crystal  system  functional  remark  E_B(V 2p3/2) − E_B(V 2p3/2 of gaseous VOCl3, site bonded to O and 3 Cl) [eV]
gaseous triisopropoxooxovanadium (VO(OiPr)3)  V atom (bonded to 4 O), isolated-molecule calculation  RPBE ΔSCF on r2SCAN+rVV10 geometries  its lab check passed, but lacked some of these elements; less sure for a transition metal in a compound  -2.06